crystal & symmetry & theory & result \\
\hline
V-Pd-Pt compound VPd4Pt4 & I4/mmm, #139 & r2SCAN & resistivity × MFP, worst axis 8.80 ×10⁻¹⁶ Ω m² \\
Zr-Rh-Pd compound Zr6RhPd & R-3, #148 & r2SCAN & resistivity × MFP, worst axis 15.6 ×10⁻¹⁶ Ω m² \\
LaEuAu2 & P21/m & r2SCAN & resistivity × MFP, worst axis 27.4 ×10⁻¹⁶ Ω m² \\
V2Ru5SiB2 & P4/mbm, #127 & r2SCAN & resistivity × MFP, worst axis 55.6 ×10⁻¹⁶ Ω m²; current spin polarisation P 13 % \\
BaMgCuGe2 & I-4m2 & r2SCAN & resistivity × MFP, worst axis 24.2 ×10⁻¹⁶ Ω m² \\
Fe2NiPt & Pmmm & r2SCAN & resistivity × MFP, worst axis 8.98 ×10⁻¹⁶ Ω m²; current spin polarisation P 42 % \\
CoPd5Se (cobalt palladium selenide) & P4/mmm, #123 & r2SCAN & resistivity × MFP, worst axis 25.7 ×10⁻¹⁶ Ω m² \\
HfCoSi2 (hafnium cobalt silicide) & Immm, #71 & r2SCAN & resistivity × MFP, worst axis 34.5 ×10⁻¹⁶ Ω m² \\
Sr-Ga compound SrGa & P-1, #2 & r2SCAN & resistivity × MFP, worst axis 41.3 ×10⁻¹⁶ Ω m² \\
DyNi12B6 (dysprosium nickel boride) & R-3m, #166 & r2SCAN & resistivity × MFP, worst axis 14.8 ×10⁻¹⁶ Ω m² \\
Cu2GaS3 (copper gallium sulfide) & Cc, #9 & r2SCAN & resistivity × MFP, worst axis 32.6 ×10⁻¹⁶ Ω m² \\
Sr2Pd5Pt5 & Pmmm & r2SCAN & resistivity × MFP, worst axis 18.1 ×10⁻¹⁶ Ω m² \\
Sr-Ag-Zn compound SrAg2Zn10 & Fmmm, #69 & r2SCAN & resistivity × MFP, worst axis 14.4 ×10⁻¹⁶ Ω m² \\
Mo-Ni-Ir compound MoNi2Ir & Pnma, #62 & r2SCAN & resistivity × MFP, worst axis 22.0 ×10⁻¹⁶ Ω m² \\
Ba-Y-Au compound BaY4Au5 & P4/mmm, #123 & r2SCAN & resistivity × MFP, worst axis 36.7 ×10⁻¹⁶ Ω m² \\
BaNiAs2 (barium nickel arsenide) & Cmcm, #63 & r2SCAN & resistivity × MFP, worst axis 60.6 ×10⁻¹⁶ Ω m² \\
Sr-Pd compound SrPd & P63/mmc, #194 & r2SCAN & resistivity × MFP, worst axis 44.7 ×10⁻¹⁶ Ω m² \\
Y2Pt2Sn & Cmmm & r2SCAN & resistivity × MFP, worst axis 19.5 ×10⁻¹⁶ Ω m² \\
Hf-Rh-Zn compound Hf2RhZn & P4/mmm, #123 & r2SCAN & resistivity × MFP, worst axis 14.3 ×10⁻¹⁶ Ω m² \\
Hf-Ni-Pd-Al compound HfNiPdAl & P63mc, #186 & r2SCAN & resistivity × MFP, worst axis 17.6 ×10⁻¹⁶ Ω m² \\
Sr3Ge2Si2 & C2/m, #12 & r2SCAN & resistivity × MFP, worst axis 91.1 ×10⁻¹⁶ Ω m² \\
Zr5Sn3C (zirconium tin carbide) & P63/mcm, #193 & r2SCAN & resistivity × MFP, worst axis 31.7 ×10⁻¹⁶ Ω m² \\
BaMnSe3 (barium manganese selenide) & P21/m, #11 & r²SCAN+rVV10 & resistivity × MFP, worst axis 87.8 ×10⁻¹⁶ Ω m²; current spin polarisation P 100 % \\
Ti2AsN & R3m, #160 & r2SCAN & resistivity × MFP, worst axis 44.4 ×10⁻¹⁶ Ω m² \\